Calculated properties

- orthorhombic PtSi, (100) face, 14.0 Å thick film: LDA (remark: doubtful: the k-mesh, or the interpolation on it, may be too coarse) mean density of states in a window of roughly ±0.2 eV centred on E_F 0.299 states/eV per atom
- TiSnS2Se2 (C2/m), sheet, 1 layer: r2SCAN mean density of states in a window of roughly ±0.2 eV centred on E_F 0.181 states/eV per atom
- CrB-type SrSi (Cmcm, #63), (001) face, 10.1 Å thick film: r²SCAN+rVV10 (remark: doubtful) mean density of states in a window of roughly ±0.2 eV centred on E_F 0.287 states/eV per atom
- La2AgCuSi2 (P-6m2): RPBE mean density of states in a window of roughly ±0.2 eV centred on E_F 0.608 states/eV per atom
- monoclinic PtPdTe4 (C2/m, #12): PBEsol mean density of states in a window of roughly ±0.2 eV centred on E_F 0.454 states/eV per atom
- orthorhombic Pt2InAs (Pmn2_1, #31), (100) face, 3.7 Å thick film: PBE mean density of states in a window of roughly ±0.2 eV centred on E_F 0.625 states/eV per atom
- orthorhombic Ta2NbGe4Si2 (C222, #21): PBEsol mean density of states in a window of roughly ±0.2 eV centred on E_F 0.392 states/eV per atom, G_VRH 128.5 GPa, polycrystalline Young's modulus (Hill) 309.0 GPa
- TiH2, (101)-cut slab, ~8 Å thick, outermost H replaced by O: PBEsol (remark: doubtful) mean density of states in a window of roughly ±0.2 eV centred on E_F 0.357 states/eV per atom